{"compound": "orthorhombic ZnAu8Mg2", "space_group": "Immm, orthorhombic", "method": "r2SCAN meta-GGA", "ħω_p (intraband, unscreened) [eV]": 6.23, "minimum principal-axis bare plasma energy ħω_p,min [eV]": 5.37, "plasmonic quality factor −ε1/ε2 at 633 nm": 2.1, "solar absorptance αs (opaque) [%]": 21, "visible light transmittance of a 10 nm film [%]": 35, "hyperbolic window width [eV]": 0.00}
{"compound": "tetragonal In3IrSc4", "space_group": "P4/mmm, tetragonal", "method": "r2SCAN meta-GGA", "ħω_p (intraband, unscreened) [eV]": 3.37, "minimum principal-axis bare plasma energy ħω_p,min [eV]": 2.66, "energy of the lowest plasmon mode [eV]": 12.67, "solar absorptance αs (opaque) [%]": 47, "visible light transmittance of a 10 nm film [%]": 26, "hyperbolic window width [eV]": 0.00}